Calculated properties

Within r²SCAN ΔSCF, a Ga atom (neighbours O at 1.85, 1.88 and 1.88 Å; H at 1.55 Å; nearest metal Zn at 3.09 Å; 1.55 Å from the defect) at an O vacancy holding one H (charge -1; as H on metal; the missing O was bonded to 1 Ga and 2 Zn; nearest metals Ga at 1.6 Å, Zn at 2.4 Å, Zn at 2.8 Å, Zn at 3.3 Å and Ga at 3.3 Å) in InGaZnO₄ (amorphous, low density, 5.53 g/cm³) (remark: not checked against measurements; a learned potential made the glass; metals trap two of the electrons, and in HSE06 such forms are almost never as stable as charge +1; without the cell's charged background, about 0.2 eV higher per unit of positive charge) is found to have a Ga 2p core-level binding energy shift relative to the Ga average in the defect-free film of 0.13 eV. A Ga atom (neighbours O at 1.86, 1.87, 1.95 and 2.17 Å; H at 1.57 Å; nearest metal Ga at 2.85 Å; 1.58 Å from the defect) at interstitial H (charge -1; as H on metal; nearest metals Ga at 1.6 Å, Ga at 2.8 Å, Ga at 2.9 Å, Ga at 3.0 Å and Ga at 3.2 Å) in amorphous-phase Ga₂O₃ was studied in HSE06 ΔSCF on r²SCAN geometries (remark: not checked against measurements; a learned potential made the glass; usually not the lowest form at this charge; without the cell's charged background, about 0.2 eV higher per unit of positive charge), where its Ga 2p core-level binding energy shift relative to the Ga average in the defect-free film equals -0.64 eV.